Computed values

1. tetragonal Au<sub>2</sub>Pd<sub>7</sub>Y<sub>3</sub> in P4/mmm, No. 123: r²SCAN+rVV10 average volume per atom 17 Å3/atom
2. chalcopyrite ZnGeSb<sub>2</sub> (1 1 4) surface: r²SCAN surface energy 0.6 J/m²
3. monoclinic Al<sub>4</sub>Ga<sub>3</sub>AgTl<sub>2</sub>S<sub>12</sub> in P2<sub>1</sub>, No. 4: HSE06 computed direct band gap 3.75 eV
4. rhombohedral NbYN<sub>2</sub> in R-3m, No. 166: r²SCAN shear modulus μ 150 GPa, Young's modulus E 374 GPa
5. orthorhombic LaSiAsPH in Pca2<sub>1</sub>, No. 29: r²SCAN ΔE<sub>f</sub> -0.8 eV per atom
6. orthorhombic CoNdC<sub>2</sub> in Amm2, No. 38: r²SCAN ρ<sub>ph</sub>(300 K) along the best-conducting direction (r2SCAN) 59.70 μΩ·cm, ratio of the largest to the smallest principal resistivity calculated with r2SCAN 1.19, Ziman resistivity ρ<sub>e</sub>-ph at T = 77 K (r²SCAN) 6.21 μΩ·cm, relative temperature coefficient of the electron-phonon resistivity, d(ln ρ)/dT, at 300 K 0.435 % per K, Drude relaxation time at 300 K (r2SCAN) 18.0 fs, r2SCAN plasma frequency 2.06 eV
7. monoclinic InCd<sub>2</sub>AgS<sub>4</sub> in Cm, No. 8: r²SCAN's bands fitted to HSE06's (with spin-orbit coupling) SOC-included HSE06 gap of the input bands 1.26 eV
8. 3R-lithium titanium disulfide (10-14) surface in R-3m, No. 166: r²SCAN workfunction 4.1 eV